Calculated properties

anti-rutile Ti₂N | DFT (r2SCAN) | theoretical band-gap energy: 0.00 eV